formula	space group	system	theory	density of states within about 0.4 eV of the Fermi energy [states/eV per atom]
Ti₃AlB₄	No. 47	neutral Ti monovacancy (VTi) (12-fold site), 32 atoms per supercell	HSE06	0.275